Q: What does r2SCAN molecular dynamics give for one impact of a neutral 25 eV He atom on pristine W(100) (incident along the normal, on a line that passes 0.53 Å from W at the top and 1.73 Å from W 1.5 Å below the top, slab at 0 K) (remark: one trajectory, not a mean)?
A: The maximum He penetration depth (measured from the highest target atom, negative above it) is -0.80 angstrom, the minimum projectile–W separation during the impact is 1.04 angstrom and the peak recoil kinetic energy of any single W atom in the slab is 1.23 eV.